## rhombohedral AlInZnO$_4$ (R3m), (11$\bar{2}$0) facet, 6.6 Å film
r²SCAN+D3(BJ) results
theoretical lowest direct bandgap: 2.432 eV

## hexagonal ordered In$_{0.5}$Ga$_{0.5}$S (P6$_3$mc), 2D sheet, 1 layer
HSE06@PBE results
remark: doubtful
VBM depth below vacuum: 7.07 eV

## trigonal ordered Ga$_{0.75}$Al$_{0.25}$N (P3m1), neutral point defect V$_{\mathrm{Ga}}$ (site 3 of 3), 32-atom cell
LDA results
mean outward relaxation of the nearest neighbours around the defect: 0.173 Å
largest displacement of a host atom: 0.198 Å

## trigonal ordered ZrS$_{0.5}$Se$_{0.5}$Te (P3m1), point defect Br$_{\mathrm{Te}}$ (site 1 of 2), 1 in 8
PBE+D3(BJ) results
ΔE$_{sub}$: -1.28 eV

## SnTaZrS$_6$, 2D sheet
PBE results
enthalpy of formation: -0.95 eV per atom

## rhombohedral ordered ScAl$_{0.5}$Ga$_{0.5}$O$_3$ (R3)
LDA results
enthalpy of formation: -3.30 eV per atom

## monoclinic SnHfS$_2$Se$_2$ (Pm), 2D sheet, 1 layer
rev-vdW-DF2 results
remark: doubtful
vacuum work function: 6.09 eV

## cubic CaCl$_2$ (calcium chloride) (Fm$\bar{3}$m), neutral point defect V$_{\mathrm{Ca}}$, 24-atom cell
LAK results
remark: doubtful: the moment doesn't fit the electron count, so bands are partly filled on this k-mesh
total spin moment m$_s$ of the cell: 1.512 μ_B
maximum atom-resolved spin moment: 0.109 μ_B

## monoclinic InS (indium monosulfide) (C2/m), 2D sheet, 2 layers
PBE+D3(BJ) results
electron affinity: 3.89 eV

## orthorhombic Pt$_2$ZrY (Amm2)
PBEsol results
enthalpy of formation: -1.12 eV per atom

## gray arsenic (R$\bar{3}$m)
PET-OMat-S (machine-learned potential) results
highest Gamma-point phonon wavenumber of the calculated cell: 257.0 1/cm

## CoNiAl2 (P4/mmm), Au substituting for Ni, 12.5% Au
PBE results
length of lattice vector a: 2.915 Å
lattice parameter c: 5.734 Å
average nearest-neighbor distance at the 8-coordinate dopant site: 2.615 Å
relative change in mean atomic volume: 2.397 %

## monoclinic ordered Mg$_{0.75}$Zn$_{0.25}$O (C2/m), neutral point defect V$_{\mathrm{Mg}}$ (site 1 of 2), 32-atom cell, from the pure elements
PBE+D3 results
remark: doubtful: it includes the strain energy of another functional's geometry
formation energy E$_f$: 8.01 eV

## orthorhombic PtHfS$_2$Se$_2$ (Imm2), (110) facet, 5.3 Å film
RPBE results
electron affinity: 5.23 eV

## SrGa2In2 (Imm2)
PBE results
theoretical bandgap energy: 0.00 eV

## monoclinic Ga$_3$P$_2$As (Cm), neutral point defect Li$_{\mathrm{i}}$, 36-atom cell, from the pure elements
PET-OMat-S (machine-learned potential) results
formation energy E$_f$: -0.29 eV

## tetragonal RuTiSr$_2$O$_6$ (P4/mmm), point defect Ba$_{\mathrm{Sr}}$, 1 in 8
PBE results
length of lattice vector a: 5.624 Å
lattice parameter c: 3.908 Å
average nearest-neighbor distance at the 12-coordinate dopant site: 2.835 Å
relative change in mean atomic volume: 0.840 %

## cubic Laves phase Mo$_2$Hf, point defect Ti$_{\mathrm{Hf}}$, 1 in 8
PBEsol results
DOS near E$_F$ (about ±0.4 eV): 0.587 states/eV per atom

## trigonal ordered Mg$_{0.5}$Zn$_{0.5}$Se (P3m1), neutral point defect V$_{\mathrm{Zn}}$, 36-atom cell
r2SCAN results
total spin moment m$_s$ of the cell: 2 μ_B
maximum atom-resolved spin moment: 0.232 μ_B

## antifluorite sodium telluride, neutral point defect Na$_{\mathrm{Te}}$, 24-atom cell, Te-rich
PBEsol results
formation energy E$_f$: 5.67 eV

## MgZnO2 (Pmn21), neutral Zn vacancy, under +0.8% of biaxial strain in the (001) plane ({0001} on the underlying hexagonal axes), 32-atom cell, from the pure elements
PBEsol results
remark: doubtful: it includes the strain energy of another functional's geometry
formation energy E$_f$: 5.93 eV

## orthorhombic ordered Cs$_{0.25}$Na$_{0.25}$K$_{0.5}$Cl (Amm2)
r2SCAN results
volumetric mass density: 2.395 g/cc
avg. NN distance r$_{NN}$: 3.020 Å
length of lattice vector a: 6.071 Å
unit-cell edge length b: 4.112 Å
lattice parameter c: 20.88 Å
average bond length from Cs to its 8 closest atoms: 3.533 Å

## orthorhombic NbTa$_2$CN$_2$ (Amm2), point defect Zr$_{\mathrm{Ta}}$, 25% Zr
WC results
DOS near E$_F$ (about ±0.4 eV): 0.336 states/eV per atom

## orthorhombic NbScSi (Fmmm)
PBEsol results
enthalpy of formation: -0.67 eV per atom

## orthorhombic Al$_3$GaSb$_3$Bi (Pmm2), point defect Sn$_{\mathrm{Al}}$ (next to 1 Bi and 3 Sb), 1 in 12
r2SCAN results
theoretical largest spacing between adjacent energy levels near the Fermi level: 0.675 eV
theoretical occupied-unoccupied gap: 0.000 eV

## alpha-cristobalite SiO2 (P41212)
r²SCAN+D4 results
theoretical bandgap energy: 6.13 eV
expt.: SiO2 (phase not stated): band gap 9.0 eV (300 K)

## Mg2CdO3 (P-3m1), N substituting for O (next to 3 Cd and 3 Mg), 1 in 12
LDA results
remark: doubtful
total spin moment m$_s$ of the cell: 1 μ_B
maximum atom-resolved spin moment: 0.551 μ_B

## Mo2SeS3 (Cm), sheet, 2 layers
PBE+D3(BJ) results
avg. NN distance r$_{NN}$: 2.421 Å
height difference Δz between the highest and lowest atoms: 9.610 Å
average interlayer spacing: 6.151 Å

## rhombohedral AlB$_3$P$_2$As$_2$ (R3m), (11$\bar{2}$0) facet, 6.8 Å film
LDA results
avg. NN distance r$_{NN}$: 1.984 Å
slab thickness between the outermost nuclei: 6.290 Å
minimum nearest-neighbour distance: 1.878 Å

## monoclinic ordered Hf$_{0.5}$Zr$_{0.5}$SnS$_4$ (Pm), 2D sheet, 1 layer
HSE06@PBE results
theoretical lowest direct bandgap: 2.601 eV

## rhombohedral MnB$_2$MoO$_6$ (R$\bar{3}$), point defect Ta$_{\mathrm{Mo}}$, 1 in 4
PBEsol results
total spin moment m$_s$ of the cell: 13 μ_B
maximum atom-resolved spin moment: 4.386 μ_B

## rhombohedral TaHfC$_2$ (R$\bar{3}$m)
PBE results
DOS near E$_F$ (about ±0.4 eV): 0.271 states/eV per atom